Calculated properties

Lu3PBi2 (P-3m1) by SevenNet-0 (machine-learned potential) -> atomic volume 26.6 Å3/atom
TaNb2MoS8 (Pmm2), -0.5% uniaxial strain along [100] by rev-vdW-DF2 -> atomic volume 19.0 Å3/atom
La2Au3Al4Ge (P-4m2), -3% uniaxial strain along [100] by PBEsol -> atomic volume 20.0 Å3/atom
Ni3Cu2Co2 (C2/m) by MACE-MPA-0 (machine-learned potential) -> atomic volume 11.2 Å3/atom